Compound & Space group & System & Functional & Remark & Surface energy [J/m2] \\
\hline
WGeAs & C2/m & (110) surface, 12.1 Å film & optB88-vdW & doubtful: it includes the strain energy of another functional's geometry & 1.52 \\
tetragonal Ti$_2$W(110) & I4/mmm & 11.3 Å film & r2SCAN meta-GGA & - & 2.27 \\
α-La$_2$WO$_6$(010) & - & 8.8 Å film & BLYP & doubtful: it includes the strain energy of another functional's geometry & 0.47 \\
Pb2CdSn2S5 & R-3m & (11-20) surface, 6.1 Å film & DFT-LDA & doubtful: it includes the strain energy of another functional's geometry & 0.57 \\
monoclinic HfNb$_5$C$_4$(100) & C2/m & 13.2 Å film & r²SCAN+SOC & - & 2.26 \\
tetragonal MgZn$_2$SSe$_2$(100) & I-4m2 & 6.0 Å film & HSE06 hybrid DFT & - & 0.45 \\
hexagonal NbV$_2$(10-10) & P6$_3$/mmc & 4.4 Å film & DFT (PBEsol) & - & 2.88 \\
tetragonal CoNiCu$_3$Al$_5$(110) & P4mm & 4.1 Å film & PET-OMat-S (machine-learned potential) & - & 1.32 \\